{"compound": "SiO2(101) (α-cristobalite, 4.9 single silanols/nm²)", "system": "reaction Ga-O-H* + TiCl4 → Ga-O-TiCl3* + HCl (next cycle's ligand exchange; following O-H* + GaMe3 → O-GaMe2* + CH4 and then O-GaMe2* + H2O → O-GaMe(OH)* + CH4 and then O-GaMe(OH)* + H2O → O-Ga(OH)2* + CH4; the grafted Ga is bonded to one O and one OH of the surface), simulation cell of area 1.63 nm²", "method": "r²SCAN+rVV10", "remark": "not checked against measurements; the starting surface has a lower form", "E(pre-reaction complex) − E(surface) − E(gas-phase reactant) [eV]": -1.16, "ΔE from infinitely separated reactants to infinitely separated products [eV]": -0.40, "ΔE_rxn (separated reactants → separated products, best site found) [eV]": -0.48, "energy change on going from infinitely separated reactants to surface-bound products, before any desorb [eV]": -0.72, "ΔE for desorption of the volatile product [eV]": 0.31}